First-principles data

According to r2SCAN meta-GGA, the (110) face of CaPdSb (space group F-43m) has a specific surface energy of 0.77 J/m2.
At the r2SCAN meta-GGA level, CaCl2-type PtO2 shows an average volume per atom of 10.7 Å3/atom.
According to r2SCAN meta-GGA, Na5GdO4 (space group Pmmn) (remark: the magnetic order is undecided) has a magnetization M of 0.70 μ_B/atom.
At the DD-r2SCANH with spin-orbit coupling level, Y2PoO2 (space group I4/mmm) shows a theoretical band gap of 1.44 eV.
According to r2SCAN meta-GGA, SrYPd2 (space group P4/mmm) has an average volume per atom of 23.4 Å3/atom.
At the VASP (PBEsol with hybrid band edges) level, a crystal of GaSb grown at anion share 1 and a temperature of 700 °C, with zinc doping of 10^20.15 per cm³ shows a log10 of the p-type carrier density in 1/cm³ of 20.15, a base-10 logarithm of the compensating charge per cubic centimeter of 17.97 and a supersaturation (μ − μ_sat) of -0.229 eV.
At the r2SCAN meta-GGA level, LuYAl2O6 (space group R3) shows a formation energy ΔEcp relative to the most competing phases of 49 meV per atom.
According to DFT (PBE), H3CO–Si–CH2–Si(O)–Br dimers at +1% strain has a destabilisation due to strain and steric congestion of 1.38 eV per dimer and an ionization potential of 4.47 eV.